{"compound": "Sr3P3N7", "space_group": "P2/c", "method": "HSE06", "calculated Eg^dir [eV]": 4.66, "calculated band gap including spin-orbit coupling [eV]": 4.54}
{"compound": "Sr2TaMoO6", "space_group": "I4/m", "method": "r²SCAN+rVV10", "highest magnetic moment on any atom [Bohr magnetons]": 1.47, "magnetization [T]": 0.00, "energy by which FM order is favored over the best competing order [meV per magnetic atom]": -120}
{"compound": "rock salt yttrium antimonide", "method": "PBEsol", "modulus of elasticity in shear [GPa]": 38, "elastic modulus [GPa]": 95}
{"compound": "Ga7Te10", "space_group": "R32, rhombohedral", "system": "temperature: 300", "method": "r2SCAN", "highest principal lattice thermal conductivity (LTC) at 300 K from an r2SCAN phonon BTE calculation [W/(m K)]": 1.85, "κL (avg., isotopically pure, 300 K, r2SCAN-BTE) [W/(m K)]": 1.41, "τ_4ph⁻¹/τ_tot⁻¹ for heat-carrying modes (r2SCAN-BTE, T = 300 K) [%]": 13.7, "MFP below which phonons contribute 50% of κ_lat at 300 K (r²SCAN, BTE) [nm]": 113.6, "aa component of the lattice thermal conductivity tensor at 300 K (BTE with r2SCAN force constants) [W/(m K)]": 1.17, "b-axis κl at T = 300 K obtained by solving the BTE with the r²SCAN functional [W/(m K)]": 1.17}
{"compound": "Ru3Hf5", "space_group": "P4/mmm, tetragonal", "method": "r2SCAN", "density [g/cm3]": 13.78, "formation energy with respect to competing phases [meV atom⁻¹]": 45, "atomization energy per atom [eV/atom]": 6.94, "DOS at the Fermi level [per eV per atom]": 0.61}
{"compound": "Mo3RbSe3(21-30) slab", "space_group": "P6_3/m, hexagonal", "method": "r2SCAN", "specific surface energy [J m⁻²]": 0.2}
{"compound": "Zn2MgSe3", "space_group": "Cc, monoclinic", "method": "r²SCAN+rVV10", "fraction of the Wulff shape covered by the predominant {hkl} family [%]": 33, "sphericity of the equilibrium crystal shape": 0.90}
{"compound": "Sc2Si3O9", "space_group": "P6_3/mcm, hexagonal", "method": "r2SCAN", "ε∞ (r2SCAN)": 3.15}